{"formula": "MgZn₅Se₃Te₃", "sg": "P3m1", "case": "+2.25% shear strain between [11-20] and [0001]", "xc": "DFT (PBEsol)", "calculated smallest direct gap [eV]": 0.657}